(100) ordered GaP0.4As0.4Sb0.2 surface [C2, no. 5], 4.5 Å thick
functional: GGA-PBEsol
average nearest-neighbor distance: 2.485 Å
height difference between the highest and lowest nuclei in the film: 3.736 Å
shortest interatomic distance d_min: 2.335 Å

MgSn7O8 [Amm2], sheet, 2 layers
functional: rev-vdW-DF2
average nearest-neighbor distance: 2.159 Å
thickness between the outermost atoms: 7.248 Å
average interlayer distance d: 4.847 Å

(110) InGa2As3 surface [C2221, no. 20], 5.5 Å thick
functional: r2SCAN meta-GGA
average nearest-neighbor distance: 2.511 Å
height difference between the highest and lowest nuclei in the film: 5.505 Å
shortest interatomic distance d_min: 2.418 Å

(11-20) Ti6GaC surface [R-3, no. 148], 7.7 Å thick
functional: r2SCAN meta-GGA
average nearest-neighbor distance: 2.140 Å
height difference between the highest and lowest nuclei in the film: 6.761 Å
shortest interatomic distance d_min: 1.990 Å

(11-20) AlB2-type TaB2 surface, 6.2 Å thick
functional: r2SCAN meta-GGA
average nearest-neighbor distance: 1.979 Å
height difference between the highest and lowest nuclei in the film: 4.679 Å
shortest interatomic distance d_min: 1.751 Å

Sr2CuO2Br [R-3m], (11-20) surface, 8.0 Å film
functional: HSE06 hybrid DFT
average nearest-neighbor distance: 2.187 Å
height difference between the highest and lowest nuclei in the film: 6.482 Å
shortest interatomic distance d_min: 1.791 Å

CsCrSe2 [R-3m], (11-20) surface, 7.7 Å film
functional: r2SCAN meta-GGA
average nearest-neighbor distance: 2.744 Å
height difference between the highest and lowest nuclei in the film: 7.237 Å
shortest interatomic distance d_min: 2.411 Å

(110) Ti3MoNi2 surface [P4/mmm, no. 123], 6.6 Å thick
functional: r2SCAN meta-GGA
average nearest-neighbor distance: 2.528 Å
height difference between the highest and lowest nuclei in the film: 4.406 Å
shortest interatomic distance d_min: 2.397 Å

(001) AuSnSb surface [P213, no. 198], 6.6 Å thick
functional: r2SCAN meta-GGA
average nearest-neighbor distance: 2.644 Å
height difference between the highest and lowest nuclei in the film: 4.782 Å

NbAu2Ag, (110) film, about 8 Å thick, with Zn for the outermost Ag
functional: GGA-PBEsol
average nearest-neighbor distance: 2.790 Å
thickness between the outermost atoms: 6.065 Å
separation between a replacement atom and the closest atom in the rest of the thin film: 2.775 Å

(10-10) Mg2Ag3In surface [P-3m1, no. 164], 12.2 Å thick
functional: r2SCAN meta-GGA
average nearest-neighbor distance: 2.791 Å
height difference between the highest and lowest nuclei in the film: 10.53 Å
shortest interatomic distance d_min: 2.695 Å

BaRuIrAs2, (100) surface slab, ~8 Å thick, outermost Ru replaced by Rh
functional: GGA-PBEsol
average nearest-neighbor distance: 2.587 Å
thickness between the outermost atoms: 6.754 Å
separation between a replacement atom and the closest atom in the rest of the thin film: 2.363 Å